compound & theory & remark & shortest ruthenium-ruthenium bond from adsorbate to surface [angstrom] & shortest C–Ru bond length between adsorbate and surface [angstrom] & maximum Ru-C bond length within the adsorbate [angstrom] & maximum C-H bond length within the adsorbate [angstrom] & C–O bond length in the adsorbate [angstrom] \\
\hline
Ru(CH$_{3}$)(CO) on the (0001) surface of ruthenium & rev-vdW-DF2 & some starts fell apart, so it may be short-lived & 2.37 & 1.99 & 2.07 & 1.11 & 1.19 \\